Calculated properties

Crystal, System, Method, Remark, Standard deviation over samples of the lowest formation energy plus long-range migration barrier (charge +1) [eV]
interstitial H in amorphous In2O3 (in cells of 150 atoms), "EF at the CBM, referenced to ½H2", HSE06, "a learned potential made the glass; the activation energy is too high, to judge by measurements on In-Ga-Zn oxides", 0.07